Calculated properties

NiRe$_3$ [Pm-3m, #221] | GGA-PBEsol | net magnetization 0.00 μ_B/atom
CaCuO$_2$ [C2/m, #12] | r2SCAN+U | net magnetization 0.00 μ_B/atom
PF3 [P213] | HSE06+D3 | net magnetization 0.00 μ_B/atom
D019 Co3Pt [P63/mmc] | r²SCAN | net magnetization 1.51 μ_B/atom
F$_2$LaN [Immm, #71] | r2SCANh | net magnetization 0.00 μ_B/atom
Li$_2$S$_4$SrTi [I-42m, #121] | r²SCAN | net magnetization 0.00 μ_B/atom
Cu$_3$GeNa$_6$O$_{12}$Ti$_2$ [C2/m, #12] | r2SCAN+U (remark: the magnetic order is undecided) | net magnetization 0.12 μ_B/atom
CsNaO$_6$V$_2$ [C2/c, #15] | r²SCAN | net magnetization 0.00 μ_B/atom
HfPd$_6$Y [Fm-3m, #225] | r²SCAN | net magnetization 0.00 μ_B/atom
mercury oxide [P6$_3$/mmc, #194] | r2SCAN+D4 | net magnetization 0.00 μ_B/atom
GeSiO4 [I-4] | r²SCAN | net magnetization 0.00 μ_B/atom
IrOs$_2$Re$_4$ [Cmcm, #63] | r2SCANh | net magnetization 0.00 μ_B/atom
CuGe$_5$Ni$_4$ScTi$_4$ [Imm2, #44] | HSE | net magnetization 0.00 μ_B/atom
Sb4Te2Se [R-3m] | r2SCAN+rVV10 | net magnetization 0.00 μ_B/atom
Zn2Sn3O8 [P63mc] | HSE | net magnetization 0.00 μ_B/atom
Al$_6$ScZr [Fm-3m, #225] | r²SCAN | net magnetization 0.00 μ_B/atom
RuCO3 [R-3c] | HSE06+D3 | net magnetization 0.00 μ_B/atom
CHf$_4$N$_2$ [C2/m, #12] | r²SCAN | net magnetization 0.00 μ_B/atom
D8₈ Mn$_5$Si$_3$ | r²SCAN | net magnetization 1.75 μ_B/atom
As$_2$SeTe$_2$ [R-3m, #166] | r2SCAN+rVV10 | net magnetization 0.00 μ_B/atom
Li$_2$MoNbO$_6$ [R3, #146] | r²SCAN (remark: the magnetic order is undecided) | net magnetization 0.10 μ_B/atom
S$_6$SeSi$_2$Sn$_4$Te [P1, #1] | r2SCAN+rVV10 | net magnetization 0.00 μ_B/atom
Cu$_5$Li$_2$Zn$_5$ [Pmm2, #25] | r²SCAN | net magnetization 0.00 μ_B/atom
cesium bromodichloride [P6$_3$/mmc, #194] | HSE06+D3 | net magnetization 0.00 μ_B/atom